DFT results

According to r2SCAN shifted to the HSE06 gap, sodium strontium orthoborate (space group #14) has a refractive index (589 nm, 35° from c) of 1.65, a real part of the refractive index for E ∥ b at 589 nm of 1.68 and a principal refractive index at 589 nm (25° from a) of 1.69.